Calculated properties

band alignment in G0W0 (on r2SCAN's bands) gives the (0001) surface plane of Ga4GeC4 (P6_3mc) (atoms: as cut) an E_vac − E_VBM at the G0W0 level of 3.73 eV and an E_vac − E_CBM (G_0W_0) of 2.15 eV.
band alignment in G0W0 (on r2SCAN's bands) predicts that the (010) surface plane of LiAsSe2 (Cc) (remark: a learned potential puts a cut that couldn't be used 0.06 J/m² lower) has an E_vac − E_VBM at the G0W0 level of 5.68 eV and an EA (G0W0, most stable surface) of 4.72 eV.
band alignment in G0W0 (on r2SCAN's bands) predicts that the (0001) surface of Bi4SiTe7 (P-3m1) has an E_vac − E_VBM at the G0W0 level of 5.56 eV and an EA (G0W0, most stable surface) of 4.59 eV.
band alignment in G0W0 (on r2SCAN's bands) predicts that the (111) surface plane of Ca2HfO4 (Pbam) has an E_vac − E_VBM at the G0W0 level of 6.61 eV and an EA (G0W0, most stable surface) of 0.33 eV.